crystal	theory	remark	result
orthorhombic GdScO3(001)/orthorhombic LaScO3(001) junction, lattice match 2	r2SCAN+rVV10 with HSE06 band edges	4f levels left out	valence offset (film less substrate) 0.227 eV; conduction offset (film less substrate) 0.671 eV
P42/mnm SnO2(101) on P212121 BaSiO3(001)	r2SCAN+rVV10 with HSE06 band edges	-	valence offset (film less substrate) 0.774 eV; conduction offset (film less substrate) -2.83 eV
orthorhombic TlF3(010)/hexagonal MoTe2(0001)	r2SCAN+rVV10	-	work of separation 0.565 J/m²; shortest distance across 2.98 Å; interface dipole 2.75 eV
cubic RbCl(100)/orthorhombic Ca2SnO4(101) junction, lattice match 2	r2SCAN+rVV10 with HSE06 band edges	-	valence offset (film less substrate) -1.15 eV; conduction offset (film less substrate) 0.664 eV